First-principles data

Calculations on FeNiB (space group Pnma) with DFT (PBEsol) yield a density of states within about 0.4 eV of the Fermi energy of 0.630 states/eV per atom, a spin polarisation of the electronic states near the Fermi level of -41.05 %, a polycrystalline shear modulus in the Voigt-Reuss-Hill approximation of 125.8 GPa, a Hill-averaged Young's modulus of 326.3 GPa, a maximum local spin moment of 2.183 Bohr magnetons and a ν_VRH of 0.297.